DFT results

Formula & Symmetry & Case & Method & Remark & Result \\
\hline
CoRh$_2$Ti & C2/m, No. 12 & - & r2SCAN meta-GGA & doubtful & bulk modulus B$_0$ 218 GPa \\
Ir$_3$Ru$_3$Zr$_2$HfSc$_3$ & Imm2, No. 44 & - & r2SCAN+SOC & - & near-Fermi-level density of states (DOS, window half-width ≈ 0.4 eV) 0.299 states/eV per atom; mixing enthalpy with respect to F$\bar{4}$3m ScZrRuIr and F$\bar{4}$3m ScHfRuIr 0.694 meV/atom \\
Al$_3$NiTi$_2$ & P6$_3$/mmc, No. 194 & - & DFT-LDA & doubtful & magnetization M 0.0 Bohr magnetons per atom \\
CsCl-type RuTi & - & arsenic incorporated on the titanium sublattice (As$_{\mathrm{Ti}}$), 1 in 16 & HSE06 hybrid DFT & - & energy of substitution 0.8 eV \\
ordered Mg$_{0.5}$Cd$_{0.25}$Zn$_{0.25}$O & I$\bar{4}$2m, No. 121 & - & r2SCAN+D3(BJ)-ATM & - & hole effective mass (harmonic mean over directions) 0.852 m_e \\
Pt3Al & Pm-3m & Mn substituting for Pt, 1 in 24 & r2SCAN+rVV10 & - & energy of substitution -0.8 eV \\
Hf2Zr2WC5 & R3m & Nb substituting for Hf (site 2 of 2), 1 in 6 & HISS & doubtful: the cells may differ in a second way, such as a distortion that only some of them made, so their differences needn't come from the stated change & near-Fermi-level density of states (DOS, window half-width ≈ 0.4 eV) 0.108 states/eV per atom \\
Ga$_3$PtBa & I4mm, No. 107 & (100) surface, 11.2 Å film & r2SCAN meta-GGA & - & E$_{vac}$ − E$_F$ 3.5 eV \\
Ga$_2$HfY$_2$ & P4/mbm, No. 127 & (100) surface, 10.9 Å film & v2-sregTM & - & E$_{vac}$ − E$_F$ 3.2 eV \\
Rh$_2$CaGe$_2$ & P4/nmm, No. 129 & - & DFT (PBEsol) & - & bulk modulus B$_0$ 130 GPa \\
Ga5ScN6 & Pmm2 & - & DFT-LDA & - & calculated bandgap energy 2.0 eV \\
ordered Hf$_{0.25}$Zr$_{0.75}$Se$_{1.5}$Te$_{0.5}$ & Cm, No. 8 & bromine incorporated on the selenium sublattice (Br$_{\mathrm{Se}}$) (site 4 of 6), 1 in 24 & DFT-LDA & doubtful: it includes the strain energy of another functional's geometry & energy of substitution -0.5 eV \\